First-principles data

DFT-HSE06 predicts that GaN (wurtzite), Zn content 8.33% and Ge content 8.33% of cation sites (stress-free, Ga40Zn4Ge4N48 SQS supercell, one configuration) (remark: this method missed its lab check) has a calculated E_gap (counting any defect levels) of 2.65 eV.

HSE06 ΔSCF on r2SCAN geometries predicts that a Ga atom (with a share of the trapped electrons; neighbours O at 1.85, 1.86 and 1.93 Å; nearest metal Zn at 2.55 Å; 3.03 Å from the defect) at interstitial H (charge -1; as a hydroxyl; nearest metals Zn at 2.5 Å, Zn at 2.5 Å, Ga at 2.7 Å, In at 2.9 Å and Ga at 3.0 Å) in amorphous InGaZnO4 (remark: not checked against measurements; a learned potential made the glass; it may ionize in a larger cell; metals trap two of the electrons, and in HSE06 such forms are almost never as stable as charge +1; without the cell's charged background, about 0.2 eV higher per unit of positive charge) has a Ga 2p BE shift vs. mean Ga BE of the defect-free film of -1.12 eV.

transition-state theory on r2SCAN+rVV10 predicts that the reaction SiH2Cl2(g) → SiH2Cl* + Cl* (dissociative adsorption) at the two atoms of one dimer (bare Si and bare Si) on H-covered silicon (001) surface with 2×1 periodicity, apart from the reaction site, containing one subsurface P atom just under the reaction site (2.36 nm² surface cell) (remark: this method missed its lab check on barriers; a lower path may exist) has a log rate (base 10, s⁻¹ per free site) with the gas at 1 Torr as the initial state, at 400 °C of 1.5, a log rate (base 10, s⁻¹ per free site) with the gas at 1 Torr as the initial state, at 600 °C of 1.6, a log rate (base 10, s⁻¹ per free site) with the gas at 1 Torr as the initial state, at 800 °C of 1.6, a log rate (base 10, s⁻¹ per free site) with the gas at 1 Torr as the initial state, at 1000 °C of 1.7, a log10 of the surface reaction rate constant in s⁻¹, starting from the adsorbed state, at 400 °C of 10.2 and a log10 of the surface reaction rate constant in s⁻¹, starting from the adsorbed state, at 600 °C of 10.6.

rev-vdW-DF2 predicts that Hf(NH)I4 adsorbed on the Hf/N termination of HfN(100) (remark: the program warned about an electronic state) has a d_min(Hf–N), adsorbate Hf to surface N of 2.34 Å, a shortest adsorbate-surface Hf-Hf bond length of 3.20 Å, a d_min(I–Hf), adsorbate I to surface Hf of 2.91 Å, a d_min(N–Hf), adsorbate N to surface Hf of 2.08 Å, a d_max(Hf-I) within the adsorbate of 3.12 Å and a r(Hf–N) within the adsorbate of 1.98 Å.

ωB97M-V/SMD//B3LYP-D4 with no outer waters predicts that the aqueous equilibrium [HfF4(OH)2]²⁻ + HF ⇌ [HfF5(OH)]²⁻ + H2O (remark: not checked against measurements, and ωB97M-V/SMD's mean absolute error on binding constants is 8.1 log units) has a base-10 logarithm of the equilibrium constant at 25 °C of 11.6 and a standard reaction Gibbs energy at 25 °C of -66.1 kJ mol⁻¹.

r2SCAN+rVV10 predicts that tetragonal (P42/nmc) ZrO2 with Ge on 6.25% of the cation sites (clamped to the polar phase's (111) plane at +1% biaxial strain, in its own lowest orientation, one quasi-random Zr30Ge2O64 cell) has an average Bader charge of Ge of 2.48 e, an average Bader charge of Zr of 2.70 e and an average Bader charge of O of -1.34 e.

ωB97M-V/C-PCM//B3LYP-D4 predicts that hydrolysis of the Ge–Si bond in the SiGe cluster model Ge(SiH3)F2-SiH3 by H2O in aqueous solution (direct reaction in pure water with 3 more waters included explicitly, no intermediate adduct) (remark: this method missed its lab check; the change with temperature is unreliable; ωB97M-V's barriers for Ge and SiGe are far above those from measured etch rates) has a log10 of the Eyring rate constant per bond (s⁻¹) in pure water at 80 °C of -13.9 and a log10 of the Eyring rate constant per bond (s⁻¹) in pure water at 160 °C of -10.4.

r2SCAN+rVV10//rev-vdW-DF2 predicts that the reaction Ru(CH3C(CH2)CH3)Cl3* → RuCl3* + CH3C(CH2)CH3* on Al-terminated RuAl(100) (remark: the same calculation in rev-vdW-DF2 missed its lab check; only an estimate, as no saddle converged) has an activation energy from the adsorbed reactant of 1.32 eV.

LAK ΔSCF on r2SCAN geometries predicts that a Zn atom (neighbours O at 1.88, 1.99, 2.05 and 2.10 Å; nearest metal Ga at 2.92 Å; 3.76 Å from the defect) at interstitial H (charge +1; as a hydroxyl; nearest metals Ga at 2.4 Å, Ga at 2.4 Å, Ga at 2.7 Å, Ga at 2.8 Å and Ga at 3.2 Å) in amorphous InGaZnO_x (In/Ga/Zn molar ratio 1/2/1) (remark: not checked against measurements; a learned potential made the glass; includes a lasting rearrangement of the glass; without the cell's charged background, about 0.2 eV higher per unit of positive charge) has a Zn 2p BE shift vs. mean Zn BE of the defect-free film of 0.17 eV.

scalar-relativistic MP2 predicts that the Cl + Tc system (two neutral atoms in free space) (for the lowest-energy unrestricted determinant found) (remark: unlike r2SCAN's) has a difference between the numbers of majority- and minority-spin electrons at 1.3 Å of 0.00 and a difference between the numbers of majority- and minority-spin electrons at 1.4 Å of 0.00.

ωB97X-D3(BJ) predicts that the gas-phase adduct of Al(CH3)2Cl with N2H4 preceding protonolysis to Al(NH2NH)(CH3)2 and HCl (multiplicity: singlet) has an Al–Cl distance (bond broken in the reaction) of 2.17 Å, a Mayer bond order of the Al–Cl bond broken in the reaction of 0.98, a H–N distance (bond broken in the reaction) of 1.02 Å, a Mayer bond order of the H–N bond broken in the reaction of 0.98, an Al–N separation for the bond created by the reaction of 2.06 Å and a bond order (Mayer) of the Al–N bond formed on going from reactants to products of 0.55.

DFT-r2SCAN gives Cd on Si's site in 3C-SiC (F-43m) (remark: this charge state isn't settled) a Bader charge of the Cd atom in charge state +1 of 0.81 e.

LDA + Landauer transport gives manganese at the Σ13 (431) symmetric tilt boundary about the [-111] axis in fcc copper (substitutional at Cu site, 1.02 solute atoms/nm²) (remark: the same calculation in r2SCAN missed its lab check on pure metals' clean boundaries; the functionals differ widely on the added resistance; what a magnetic solute adds depends strongly on the functional; may not be converged) a specific resistance for spin-up electrons of 0.294 fΩ m² and a spin-down specific resistance of 0.395 fΩ m².

transition-state theory on r2SCAN+rVV10 gives bis(ethylbenzene)molybdenum adsorbed on a full inhibitor layer of butylphosphonic acid (bound by BuPO3H2 → PC4H10O3* + ½ H2; 5.4 per nm²) on bare W(110) (1.48 nm² cell, gas at 10 Pa) (remark: not checked against measurements; with estimated vibrations) a log10 of the equilibrium site occupancy (fraction of sites) by the intact molecule at 250 °C, neglecting reactions of -9.2.

r2SCAN+rVV10 predicts that HfI4 adsorbed on a full inhibitor layer of pyridine (bound by pyridine → pyridine*; 2.5 per nm²), less one molecule per cell, on bare ruthenium(0001) (1.57 nm² supercell) (remark: not checked against measurements; the inhibitors move aside, over an unknown barrier) has an E_ads of the molecule (negative = bound) of -4.04 eV.

rev-vdW-DF2 predicts that the reaction Co(tmeda)* → Co(CH3N(CH2)CH2CH2N(CH3)CH3)* + H* on Al/Co-terminated CoAl(110) (tmeda: tetramethylethylenediamine) (remark: this method missed its lab check; the program warned about an electronic state) has an activation energy from the adsorbed reactant of 0.91 eV.

RPBE ΔSCF on r2SCAN+rVV10 geometries predicts that a surface Ir atom (bonded to 9 Ir, and to Ga of the adsorbate; level with the adsorbate-free surface's top heavy atom) beside intact adsorbed GaCl3 on clean (111) surface of iridium (θ = 0.98 nm⁻²) (remark: its lab check passed, but had no case like this; at best metastable, as a reacted form is lower) has an Ir 4f7/2 binding energy (referenced to the Fermi level, calibrated to one measured line) of 60.43 eV and a ΔBE(Ir 4f7/2) vs. the substrate peak of -0.38 eV.

r2SCAN+rVV10 gives the reaction BH3(g) + H* → BH2* + H2(g) (exchange with a surface group; the two bonds swap partners) at a surface Si atom on H-covered Si0.5Ge0.5(001)-2×1, strained to the lattice of Si (−2.0%) (2.36 nm² cell) (remark: one random arrangement of the alloy; other bonds change too) a zero-point correction to the activation barrier (from an intermediate) of -0.16 eV, a ZPE correction to the transition state energy, referenced to the separated reactants of -0.03 eV and a zero-point vibrational energy (ZPVE) correction to the reaction energy between separated reactants and separated products of -0.08 eV.

PBEsol on HSE06 geometries gives the model's only Si atom bonded to five N in the amorphous Si3N4 in a stack of Si3N4/GaN (polar faces) (remark: atoms' shifts narrowly missed their lab check; one small model of the interface; the frozen core made Si's shifts 12% too large in test molecules) a Si 2p ΔBE (initial state) vs. the a-Si3N4 interior average of 0.43 eV.

LAK + Boltzmann transport with a constant relaxation time predicts that B2 LuAu (r²SCAN geometry) (remark: the same calculation in r2SCAN missed its lab check on Hall coefficients for a constant mean free path) has an ordinary RH (295 K, B → 0) of 0.746 ×10⁻¹⁰ m³/C.

LC-ωPBE-D3(BJ)/SMD//B3LYP-D4 predicts that the oxidation of the Si–Ge bond in the SiGe cluster model SiH2(GeH3)-GeH3 by ClO⁻ in water (extra explicit H2O: 3, etchant: 1 mol/L, reaction type: multistep oxidation) (remark: this method missed its lab check; the change with temperature is unreliable; ωB97M-V's barriers for Ge and SiGe are far above those from measured etch rates) has a log10 k (Eyring, per bond, k in s⁻¹, 80 °C, 1 M etchant) of -1.2.

r2SCAN with HSE06 band edges gives As_i in Ta3N5 (Cmcm) (chemical potentials referenced to the elemental phases) (remark: a lower state may be missing; not checked against measurements) a defect formation energy E^f for a mid-gap Fermi level of 1.35 eV and a ground-state defect charge for EF − EV = Eg/2 of 3 e.

LC-ωPBE-D3(BJ)/SMD//B3LYP-D4 with no outer waters gives the aqueous conversion of [Ru(HO2)(OH)3(H2O)2] (octahedral, triplet, ligand bound by 1 O, protonated at O) to [Ru(HO2)(OH)3(H2O)2] (octahedral, singlet, ligand bound by 1 O, protonated at O) (ligand, in any protonation state: peroxide) (remark: not checked against measurements) a standard free energy change ΔG° at 25 °C of 28.6 kJ mol⁻¹.

ωB97X-D3(BJ) gives gaseous FeF2(CO)3⁺ (sextet, cation of: tricarbonyldifluoroiron) (remark: a ground state's spin is unsure) a center–ligand internuclear distance R(Fe–F) of 1.739 Å, a minimum Fe–C distance between central atom and ligand of 2.288 Å, a longest center-to-ligand Fe–C distance of 2.333 Å, a smallest C–Fe–C valence angle of 87 °, a largest ∠C–Fe–C of 174 ° and a smallest ∠(C–Fe–F) of 91 °.